{"formula": "CF2 adsorbed on amorphous SiO2 with 4.1 OH per nm²", "case": "coverage 0.69 per nm², reacted: its C on 1 O and 1 Si, inserted into a surface bond, and in the surface 1 Si-O bond opened", "xc": "RPBE-D3//r2SCAN+rVV10", "remark": "the same calculation in r2SCAN+rVV10 missed its lab check; one small patch, and a learned potential made the glass; the surface is metastable, as it has a lower form; other products may be lower", "reactive adsorption energy from the gas (negative if exothermic) [eV]": -1.45}
{"formula": "the third intermediate in the aqueous cleavage of the Si-N bond of Si(NH2)2(OH)-NHSiH3 (a cluster model of silicon nitride) by HF with H3O⁺", "case": "3 further explicit waters, etchant at 1 mol/L, its parts already together, associative path; at this point: adduct", "xc": "B3LYP-D4/C-PCM", "Si-N distance (bond to the leaving group) [Å]": 1.798, "Si-F distance (new bond) [Å]": 1.709, "angle between the new bond and the bond to the leaving group [degrees]": 174}
{"formula": "beta-Si3N4", "sg": "P63/m", "case": "point defect Pt_Si, charge -1, spin 1/2, about C1 symmetry, nucleus: Si with 4 N at 1.66 to 1.75 Å, 3.18 Å from the atom with the most spin, mean of 2 alike", "xc": "DD-PBE0 on HSE06 geometries", "net spin on the atom (in its Voronoi cell) [electrons]": 0.009}
{"formula": "Pt(C5H7O2)2(cr)", "case": "molecular solid, P-1, 1 f.u. per primitive cell", "xc": "PBE0-D4//rev-vdW-DF2", "remark": "the same calculation in rev-vdW-DF2 missed its lab check on differences between like compounds; melting and decomposition are ignored; this method overstates metal-organics' vapor pressures, on average over tenfold", "log10 of the vapor pressure in Pa (25 °C)": -3.8, "log10 of the vapor pressure in Pa (125 °C)": 1.3, "log10 of the vapor pressure in Pa (175 °C)": 3.0, "log10 of the vapor pressure in Pa (225 °C)": 4.3, "sublimation temperature at a vapor pressure of 1 Torr [K]": 421}
{"formula": "amorphous InGaZnO4 (a-InGaZnO4)", "case": "O atom (neighbours Ga at 1.87 Å (which has 4 O), Zn at 2.09 Å (3 O), In at 2.09 Å (6 O); 3.26 Å from the defect) at an O vacancy (charge 0; the missing O was bonded to 2 Ga and 1 Zn; nearest metals Ga at 2.3 Å, Zn at 2.7 Å, Ga at 3.1 Å, Ga at 3.2 Å and Zn at 3.5 Å), convolved with a 1 eV broadening function, energies calibrated on the observed peak of ZnO", "xc": "r2SCAN with half a core hole", "remark": "not checked against measurements; a learned potential made the glass; includes a lasting rearrangement of the glass", "peak cross-section of the O K-edge absorption (1st of 2 peaks) [Mb]": 1.27, "peak cross-section of the O K-edge absorption (2nd of 2 peaks) [Mb]": 0.88}
{"formula": "formation of CH3CH* and H* from adsorbed C2H5 on (010)-oriented ScSi with Sc/Si surface termination (Miller indices for c < a < b)", "xc": "RPBE//rev-vdW-DF2", "activation barrier from the adsorbed reactant [eV]": 1.74}
{"formula": "WFCl3⁻ formation by gas-phase elimination of atomic F from WF2Cl3⁻", "xc": "ωB97M-V//ωB97X-D3(BJ)", "remark": "not checked against measurements", "dissociation energy at 0 K [eV]": 5.41}
{"formula": "surface decomposition of SiCl2I2* to SiCl2I* + I* on the Si termination of tetragonal-phase MoSi2(112)", "xc": "harmonic transition-state theory on r2SCAN+rVV10//rev-vdW-DF2", "remark": "the same calculation in rev-vdW-DF2 missed its lab check on barriers; an adsorbate has partly split", "log10 of the forward rate constant in s⁻¹ (200 °C)": 10.6, "log10 of the forward rate constant in s⁻¹ (300 °C)": 11.0, "log10 of the forward rate constant in s⁻¹ (400 °C)": 11.2}
{"formula": "bare Mo(110)", "case": "F atom (in CF; bonded to C) of reacted CF2 (split into CF (on Mo) and F (on Mo)), coverage 0.89 per nm²", "xc": "RPBE ΔSCF on r2SCAN+rVV10 geometries", "remark": "its lab check passed, but had no case like this; other products may be lower", "core-level F 1s binding energy (from the Fermi level, calibrated to one measured line) [eV]": 685.21}
{"formula": "interstitial H2O (molecular or as 2 OH) in a-In-Ga-Zn-O with In:Ga:Zn = 2:1:2", "case": "at a site beside a void where it rests at charge 0 as a whole molecule, with O bonded to Zn at 2.07 Å, Fermi level at the conduction band minimum, against water vapour", "xc": "DD-PBE0", "remark": "a learned potential made the glass; not checked against measurements, and a related check on crystals missed; without dispersion; one site in one model", "formation energy (charge 0) [eV]": -0.32}
{"formula": "Ga0.75Sc0.25N (wurtzite), Lu content 12.5% of cation sites", "case": "zero pressure, one Ga30Sc12Lu6N48 SQS", "xc": "DFT-LDA", "remark": "not checked against measurements", "static permittivity perpendicular to c (at fixed strain)": 11.02, "static permittivity along c (at fixed strain)": 14.89}
{"formula": "TiN(111) with a full monolayer of O at the next-layer N lattice sites and 1/3 ML H bonded to O", "case": "HfI4 adsorbed, surface cell area 0.93 nm², p = 10 Pa", "xc": "transition-state theory on rev-vdW-DF2//r2SCAN+rVV10", "remark": "not checked against measurements", "log10 of the equilibrium fractional coverage by the intact molecule, ignoring reactions (250 °C)": -3.3}